DFT results

| crystal | case | theory | remark | C_Q(⁶⁷Zn) [MHz] |
|---|---|---|---|---|
| amorphous InGaZnO4 of low density (5.24 g/cm³) | Zn atom (bonded to 5 O; 3.04 Å from the defect) at interstitial H (charge +1; as a hydroxyl; nearest metals Ga at 2.4 Å, Zn at 2.5 Å, In at 2.9 Å, Zn at 2.9 Å and Zn at 3.0 Å) | HSE06 on r²SCAN geometries | such values missed their lab check; a learned potential made the glass; includes a lasting rearrangement of the glass | -20.9 |